DFT results

free pair of neutral tin and cesium atoms, lowest electronic state found, relative to the separate atoms by scalar-relativistic CCSD(T) (remark: not checked against measurements) => energy relative to the separated atoms at R = 1.6 Å 35.32 eV, energy relative to the separated atoms at R = 1.8 Å 17.88 eV, energy relative to the separated atoms at R = 2 Å 8.955 eV, energy relative to the separated atoms at R = 2.2 Å 4.364 eV, energy relative to the separated atoms at R = 2.4 Å 1.987 eV, energy relative to the separated atoms at R = 2.6 Å 0.686 eV
free pair of neutral iron and nickel atoms, lowest electronic state found, relative to the separate atoms by scalar-relativistic LDA (remark: not checked against measurements) => energy relative to the separated atoms at R = 0.25 Å 7798.6 eV, energy relative to the separated atoms at R = 0.3 Å 5032.0 eV, energy relative to the separated atoms at R = 0.35 Å 3426.7 eV, energy relative to the separated atoms at R = 0.4 Å 2413.1 eV, energy relative to the separated atoms at R = 0.45 Å 1653.7 eV, energy relative to the separated atoms at R = 0.5 Å 1150.0 eV
an isolated pair of neutral B and Pt atoms, lowest electronic state found, relative to the separate atoms by scalar-relativistic LDA (remark: not checked against measurements; lacks spin-orbit coupling, which matters here) => energy relative to the separated atoms at R = 1.4 Å -3.478 eV, energy relative to the separated atoms at R = 1.5 Å -5.645 eV
free pair of neutral iodine and cesium atoms, lowest electronic state found, relative to the separate atoms by scalar-relativistic ωB97M-V (remark: not checked against measurements) => energy relative to the separated atoms at R = 2.4 Å 0.595 eV, energy relative to the separated atoms at R = 2.6 Å -1.668 eV, energy relative to the separated atoms at R = 2.8 Å -2.876 eV
free pair of neutral nitrogen and cobalt atoms, lowest electronic state found, relative to the separate atoms by scalar-relativistic LDA (remark: not checked against measurements) => energy relative to the separated atoms at R = 0.125 Å 9217.2 eV, energy relative to the separated atoms at R = 0.15 Å 6682.4 eV, energy relative to the separated atoms at R = 0.2 Å 3795.2 eV, energy relative to the separated atoms at R = 0.25 Å 2334.3 eV, energy relative to the separated atoms at R = 0.3 Å 1536.1 eV, energy relative to the separated atoms at R = 0.35 Å 1065.2 eV
free pair of neutral nickel and tin atoms, lowest electronic state found, relative to the separate atoms by scalar-relativistic r2SCAN (remark: not checked against measurements) => energy relative to the separated atoms at R = 2.2 Å -2.384 eV
an isolated pair of neutral Mo and Hf atoms, lowest electronic state found, relative to the separate atoms by scalar-relativistic CCSD(T) (remark: not checked against measurements; lacks spin-orbit coupling, which matters here; less sure, as one determinant describes the pair poorly) => energy relative to the separated atoms at R = 1.8 Å 0.100 eV, energy relative to the separated atoms at R = 2.2 Å -2.415 eV
an isolated pair of neutral Ti and Se atoms, lowest electronic state found, relative to the separate atoms by scalar-relativistic MP2 (remark: not checked against measurements; less sure, as one determinant describes the pair poorly) => energy relative to the separated atoms at R = 1.1 Å 71.80 eV
pair of neutral Os atoms in vacuum, lowest electronic state found, relative to the separate atoms by scalar-relativistic MP2 (remark: not checked against measurements) => energy relative to the separated atoms at R = 0.45 Å 7592.7 eV, energy relative to the separated atoms at R = 0.5 Å 5334.2 eV
an isolated pair of neutral Sc and Sr atoms, lowest electronic state found, relative to the separate atoms by scalar-relativistic PBE0 (remark: not checked against measurements) => energy relative to the separated atoms at R = 0.25 Å 8535.2 eV, energy relative to the separated atoms at R = 0.3 Å 5611.8 eV, energy relative to the separated atoms at R = 0.35 Å 3912.3 eV, energy relative to the separated atoms at R = 0.4 Å 2700.4 eV, energy relative to the separated atoms at R = 0.45 Å 1911.6 eV, energy relative to the separated atoms at R = 0.5 Å 1399.6 eV
free pair of neutral chlorine and cobalt atoms, lowest electronic state found, relative to the separate atoms by scalar-relativistic CCSD(T) (remark: not checked against measurements) => energy relative to the separated atoms at R = 1.8 Å -2.286 eV
free pair of neutral aluminum and gallium atoms, lowest electronic state found, relative to the separate atoms by scalar-relativistic CCSD(T) (remark: not checked against measurements) => energy relative to the separated atoms at R = 0.2 Å 7703.6 eV, energy relative to the separated atoms at R = 0.25 Å 4855.8 eV, energy relative to the separated atoms at R = 0.3 Å 3176.0 eV, energy relative to the separated atoms at R = 0.35 Å 2150.7 eV, energy relative to the separated atoms at R = 0.4 Å 1497.6 eV, energy relative to the separated atoms at R = 0.45 Å 1074.9 eV
an isolated pair of neutral Mo and Cs atoms, lowest electronic state found, relative to the separate atoms by scalar-relativistic ωB97M-V (remark: not checked against measurements) => energy relative to the separated atoms at R = 0.35 Å 8729.0 eV, energy relative to the separated atoms at R = 0.4 Å 6014.2 eV, energy relative to the separated atoms at R = 0.45 Å 4336.7 eV, energy relative to the separated atoms at R = 0.5 Å 3225.1 eV, energy relative to the separated atoms at R = 0.6 Å 1848.9 eV, energy relative to the separated atoms at R = 0.7 Å 1074.1 eV
free pair of neutral oxygen and niobium atoms, lowest electronic state found, relative to the separate atoms by scalar-relativistic r2SCAN (remark: not checked against measurements) => energy relative to the separated atoms at R = 0.15 Å 10769.5 eV, energy relative to the separated atoms at R = 0.2 Å 6335.0 eV, energy relative to the separated atoms at R = 0.25 Å 4001.0 eV, energy relative to the separated atoms at R = 0.3 Å 2621.8 eV, energy relative to the separated atoms at R = 0.35 Å 1780.9 eV, energy relative to the separated atoms at R = 0.4 Å 1253.0 eV
free pair of neutral carbon and osmium atoms, lowest electronic state found, relative to the separate atoms by scalar-relativistic CCSD(T) (remark: not checked against measurements) => energy relative to the separated atoms at R = 0.5 Å 691.3 eV, energy relative to the separated atoms at R = 0.6 Å 382.7 eV
an isolated pair of neutral Ni and Cu atoms, lowest electronic state found, relative to the separate atoms by scalar-relativistic r2SCAN (remark: not checked against measurements) => energy relative to the separated atoms at R = 2 Å -1.837 eV
free pair of neutral potassium and antimony atoms, lowest electronic state found, relative to the separate atoms by scalar-relativistic MP2 (remark: not checked against measurements) => energy relative to the separated atoms at R = 0.25 Å 10043.3 eV, energy relative to the separated atoms at R = 0.3 Å 6639.6 eV, energy relative to the separated atoms at R = 0.35 Å 4480.8 eV, energy relative to the separated atoms at R = 0.4 Å 3150.4 eV, energy relative to the separated atoms at R = 0.45 Å 2292.6 eV, energy relative to the separated atoms at R = 0.5 Å 1719.9 eV
an isolated pair of neutral Nb and Sb atoms, lowest electronic state found, relative to the separate atoms by scalar-relativistic MP2 (remark: not checked against measurements) => energy relative to the separated atoms at R = 0.4 Å 5677.0 eV, energy relative to the separated atoms at R = 0.45 Å 4060.9 eV, energy relative to the separated atoms at R = 0.5 Å 3013.7 eV, energy relative to the separated atoms at R = 0.6 Å 1738.3 eV, energy relative to the separated atoms at R = 0.7 Å 1017.3 eV, energy relative to the separated atoms at R = 0.8 Å 603.4 eV
free pair of neutral aluminum and manganese atoms, lowest electronic state found, relative to the separate atoms by scalar-relativistic MP2 (remark: not checked against measurements; less sure, as one determinant describes the pair poorly) => energy relative to the separated atoms at R = 0.8 Å 157.9 eV, energy relative to the separated atoms at R = 1.1 Å 38.51 eV
an isolated pair of neutral Cr and Tc atoms, lowest electronic state found, relative to the separate atoms by scalar-relativistic CCSD(T) (remark: not checked against measurements) => energy relative to the separated atoms at R = 1.3 Å 15.83 eV, energy relative to the separated atoms at R = 1.8 Å -1.274 eV
free pair of neutral titanium and zinc atoms, lowest electronic state found, relative to the separate atoms by scalar-relativistic PBE0 (remark: not checked against measurements) => energy relative to the separated atoms at R = 1.1 Å 55.55 eV, energy relative to the separated atoms at R = 1.2 Å 36.46 eV, energy relative to the separated atoms at R = 1.3 Å 24.46 eV, energy relative to the separated atoms at R = 1.4 Å 16.64 eV, energy relative to the separated atoms at R = 1.5 Å 11.38 eV, energy relative to the separated atoms at R = 1.6 Å 7.805 eV
free pair of neutral rhodium and tungsten atoms, lowest electronic state found, relative to the separate atoms by scalar-relativistic Hartree-Fock (remark: not checked against measurements; lacks spin-orbit coupling, which matters here) => energy relative to the separated atoms at R = 1.8 Å 5.511 eV, energy relative to the separated atoms at R = 2 Å 3.104 eV
an isolated pair of neutral He and Tl atoms, lowest electronic state found, relative to the separate atoms by scalar-relativistic LDA (remark: not checked against measurements; lacks spin-orbit coupling, which matters here) => energy relative to the separated atoms at R = 1.2 Å 11.48 eV, energy relative to the separated atoms at R = 1.3 Å 7.702 eV, energy relative to the separated atoms at R = 1.4 Å 5.200 eV, energy relative to the separated atoms at R = 1.5 Å 3.521 eV, energy relative to the separated atoms at R = 1.6 Å 2.381 eV, energy relative to the separated atoms at R = 1.8 Å 1.065 eV
an isolated pair of neutral Y and In atoms, lowest electronic state found, relative to the separate atoms by scalar-relativistic MP2 (remark: not checked against measurements) => energy relative to the separated atoms at R = 0.4 Å 5361.1 eV, energy relative to the separated atoms at R = 0.45 Å 3794.5 eV, energy relative to the separated atoms at R = 0.5 Å 2779.4 eV, energy relative to the separated atoms at R = 0.6 Å 1601.6 eV, energy relative to the separated atoms at R = 0.7 Å 961.4 eV, energy relative to the separated atoms at R = 0.8 Å 575.4 eV
an isolated pair of neutral O and I atoms, lowest electronic state found, relative to the separate atoms by scalar-relativistic r2SCAN (remark: not checked against measurements) => energy relative to the separated atoms at R = 0.5 Å 854.8 eV, energy relative to the separated atoms at R = 0.6 Å 483.8 eV, energy relative to the separated atoms at R = 0.7 Å 291.3 eV, energy relative to the separated atoms at R = 0.8 Å 183.3 eV, energy relative to the separated atoms at R = 0.9 Å 116.3 eV, energy relative to the separated atoms at R = 1 Å 70.55 eV
free pair of neutral lithium and cesium atoms, lowest electronic state found, relative to the separate atoms by scalar-relativistic PBE0 (remark: not checked against measurements) => energy relative to the separated atoms at R = 0.8 Å 100.4 eV, energy relative to the separated atoms at R = 0.9 Å 68.69 eV, energy relative to the separated atoms at R = 1 Å 48.66 eV, energy relative to the separated atoms at R = 1.1 Å 35.07 eV, energy relative to the separated atoms at R = 1.2 Å 25.43 eV, energy relative to the separated atoms at R = 1.3 Å 18.45 eV
free pair of neutral rubidium and cesium atoms, lowest electronic state found, relative to the separate atoms by scalar-relativistic r2SCAN (remark: not checked against measurements) => energy relative to the separated atoms at R = 2.4 Å 3.578 eV, energy relative to the separated atoms at R = 2.6 Å 2.046 eV, energy relative to the separated atoms at R = 2.8 Å 1.192 eV, energy relative to the separated atoms at R = 3 Å 0.690 eV, energy relative to the separated atoms at R = 3.25 Å 0.307 eV, energy relative to the separated atoms at R = 3.5 Å 0.061 eV
free pair of neutral phosphorus and gold atoms, lowest electronic state found, relative to the separate atoms by scalar-relativistic PBE0 (remark: not checked against measurements) => energy relative to the separated atoms at R = 0.25 Å 10944.5 eV, energy relative to the separated atoms at R = 0.3 Å 7005.3 eV, energy relative to the separated atoms at R = 0.35 Å 4710.3 eV, energy relative to the separated atoms at R = 0.4 Å 3275.4 eV, energy relative to the separated atoms at R = 0.45 Å 2323.5 eV, energy relative to the separated atoms at R = 0.5 Å 1680.1 eV
free pair of neutral carbon and phosphorus atoms, lowest electronic state found, relative to the separate atoms by scalar-relativistic ωB97M-V (remark: not checked against measurements) => energy relative to the separated atoms at R = 0.7 Å 96.00 eV, energy relative to the separated atoms at R = 0.8 Å 61.36 eV, energy relative to the separated atoms at R = 0.9 Å 36.01 eV, energy relative to the separated atoms at R = 1 Å 18.72 eV, energy relative to the separated atoms at R = 1.1 Å 7.668 eV, energy relative to the separated atoms at R = 1.2 Å 1.005 eV
an isolated pair of neutral Co and Pt atoms, lowest electronic state found, relative to the separate atoms by scalar-relativistic Hartree-Fock (remark: not checked against measurements; lacks spin-orbit coupling, which matters here) => energy relative to the separated atoms at R = 1 Å 152.7 eV, energy relative to the separated atoms at R = 1.1 Å 96.05 eV, energy relative to the separated atoms at R = 1.2 Å 61.82 eV, energy relative to the separated atoms at R = 1.3 Å 40.34 eV, energy relative to the separated atoms at R = 1.4 Å 26.91 eV, energy relative to the separated atoms at R = 1.5 Å 17.49 eV
free pair of neutral zirconium and silver atoms, lowest electronic state found, relative to the separate atoms by scalar-relativistic MP2 (remark: not checked against measurements) => energy relative to the separated atoms at R = 0.9 Å 329.3 eV, energy relative to the separated atoms at R = 1 Å 201.7 eV, energy relative to the separated atoms at R = 1.1 Å 126.7 eV, energy relative to the separated atoms at R = 1.2 Å 80.91 eV, energy relative to the separated atoms at R = 1.3 Å 51.84 eV, energy relative to the separated atoms at R = 1.4 Å 33.52 eV
free pair of neutral magnesium and arsenic atoms, lowest electronic state found, relative to the separate atoms by scalar-relativistic CCSD(T) (remark: not checked against measurements) => energy relative to the separated atoms at R = 2 Å 0.939 eV, energy relative to the separated atoms at R = 2.4 Å -0.239 eV